Simulation summary

*CH₃CH₂CH → *CH₃CH₂C + *H over Ir(111)
functional: harmonic transition-state theory on RPBE//rev-vdW-DF2
remark: the saddle is mainly another motion than the bond's breaking
base-10 logarithm of the forward reaction rate constant in s⁻¹ at 200 °C: 12.8
base-10 logarithm of the forward reaction rate constant in s⁻¹ at 300 °C: 12.7
base-10 logarithm of the forward reaction rate constant in s⁻¹ at 400 °C: 12.7
base-10 logarithm of the per-site reverse rate constant in s⁻¹ at 300 °C and unit coverages: 3.5

monoclinic Ga₂O₃ (gallium sesquioxide) [C2/m, No. 12], β-Ga2O3-type structure, b < c < a, β = 104°, equibiaxial tensile strain in the (001) plane, relaxed along the plane normal
functional: RPBE
remark: not checked against measurements; in r2SCAN an instability sets in before the peak
biaxial σ_ideal (true stress, first peak): 19.4 GPa
biaxial ε_eng at σ_peak: 8.4 %

Si(111) terminated with one H per outermost Si atom, etch step (*Si)Si(OH)3 + HF(g) → *SiH + SiF(OH)3(g) (HF breaking the last Si-Si back bond; once the site has reacted with 2 H2O), 1.15 nm² slab cell
functional: HSE06-D3(BJ)//r²SCAN+rVV10
remark: not checked against measurements
reactant adsorption energy before reaction (negative means binding): -0.51 eV
overall reaction energy, separated reactants to separated products: -1.62 eV
energy change from the separated reactants to the products as adsorbed, desorption not included: -2.07 eV
energy of the desorbed gaseous product relative to its adsorbed state: 0.45 eV

Zn–I bond in gas-phase ZnI
functional: PBE0-D3(BJ)//ωB97X-D3(BJ)
remark: not checked against measurements
bond dissociation energy at 0 K: 1.21 eV

HfCl₄ adsorbate on chlorinated P2_1/c HfO₂(1̄11), 2.3 terminal and 6.9 bridging Cl nm⁻², molecular adsorbate, areal density 0.76 nm⁻²
functional: r²SCAN+rVV10
net charge of the adsorbed species by Bader partitioning: -0.03 e
E_vac(after adsorption) − E_vac(before adsorption): 0.71 eV

slab model of the orthorhombic Pca21 ZrO₂ (001) surface (free-standing, 2 cation layers), bulk P ∥ c, 1×2 cell, 1 × (O²⁻ addition at the +P face, O²⁻ removal at the −P face) per 53 Å² cell, ±P as cut
functional: r²SCAN on r²SCAN+rVV10 geometries
remark: not checked against measurements
bulk energy difference ΔE, parent phase minus monoclinic (P21/c) phase: 50.0 meV per cation

amorphous Al₂O₃ with 7.2 OH/nm², reaction O-[C2H6ClSi]* + MoO2Cl2 → O-MoOCl2(O[C2H6ClSi])* at a full inhibitor layer of dichlorodimethylsilane (bound by SiMe2Cl2 + H* → SiC2H6Cl* + HCl; 3.6 per nm²), less one molecule per cell,, in-plane cell area 1.11 nm², pressure of the gas 10 Pa
functional: transition-state theory on r²SCAN+rVV10
remark: not checked against measurements; one patch of a glass that a learned potential made; the slab has a lower form; with estimated vibrations
kB T² d ln k/dT for the reaction from the adsorbed state at 400 °C: 0.81 eV
log10 of the prefactor of the reaction from the adsorbed state in s⁻¹ at 400 °C: 11.4
log10 of the rate constant from the adsorbed state in s⁻¹ at 400 °C: 5.4
log10 of the back-reaction rate constant in s⁻¹ at 400 °C: 3.2
base-10 logarithm of the per-site forward rate in s⁻¹ at 400 °C, assuming no reverse reaction: -3.1

rearranged form of fluorinated wurtzite ZnO(10-10), with F, after adsorbing 0.7 HF per nm², removal of one surface atom as ZnF2(g), 1.34 nm² cell
functional: r²SCAN+rVV10
remark: not checked against measurements; a rebuilt layer, which a real surface needn't reach; an upper bound
removal energy of the most easily removed site found, with surface species providing any ligands: 3.48 eV